At the r²SCAN+U+rVV10 level, K<sub>3</sub>MoCl<sub>6</sub> (P2<sub>1</sub>/c) shows a C11 of 39.1 GPa, a C12 of 18.3 GPa, a C13 of 13.6 GPa, a C22 of 32.6 GPa, a C23 of 15.2 GPa and a C33 of 36.2 GPa.
According to r²SCAN+rVV10, Na<sub>2</sub>TeCl<sub>5</sub> (Cmcm) has a plasma frequency of 2.64 eV, a root mean square (RMS) electron velocity on the Fermi surface of 11.0 ×10⁵ m/s, a λ × ρ<sub>0</sub> of 77.0 ×10⁻¹⁶ Ω m², an ω<sub>p</sub>,min of 0.07 eV, a maximum Drude plasma frequency of 4.57 eV and an electrical resistivity times electron mean free path (ρ·λ) for transport along the best axis of 25.7 ×10⁻¹⁶ Ω m².
According to r²SCAN+rVV10, K2[B(OH)3](C2O4) (Pnma) has an E<sub>hull</sub> of 44 meV/atom, a cohesive energy E<sub>c</sub> of 5.05 eV atom⁻¹ and a density of 2.16 g/cm^3.
According to r²SCAN, K<sub>2</sub>PuF<sub>7</sub> (C2/c) has an effective mass of holes at 3° to the bc-plane normal of 39 mₑ.